[HISS] 4H-SiC (P63mc), (Si_{C}–F_{i}) defect complex, on the quasi-cubic site of C, net spin 1 μB at charge +2 and 0 μB at charge +1, in a metastable form at charge +1 (remark: one charge is never the lowest (negative U)): ΔQ in the one-dimensional configuration coordinate diagram (+2/+1) = 1.80 amu^½ Å, ΔR_max between charge states +2 and +1 = 0.22 Å
[HISS] 2H-WSe2, N_{Se} center, net spin 1 μB at charge 0 and 0 μB at charge -1: ΔQ in the one-dimensional configuration coordinate diagram (0/-1) = 0.85 amu^½ Å, ΔR_max between charge states 0 and -1 = 0.04 Å
[hybrid DFT (HSE06)] C (Fd-3m), (Vac_{C}–Vac_{C}) defect complex, net spin 1 μB at charge +1 and 2 μB at charge 0 (remark: the spin is unsure): ΔQ in the one-dimensional configuration coordinate diagram (+1/0) = 0.40 amu^½ Å, ΔR_max between charge states +1 and 0 = 0.04 Å
[DFT (r2SCAN)] Si-I, (Au_{Si}–Si_{i}) defect complex, net spin 1 μB at charge 0 and 0 μB at charge -1, in a metastable form at charge -1 (remark: it has rearranged away from the named sites; one charge is never the lowest (negative U); one charge would lose its carrier to a band): ΔQ in the one-dimensional configuration coordinate diagram (0/-1) = 0.23 amu^½ Å, ΔR_max between charge states 0 and -1 = 0.01 Å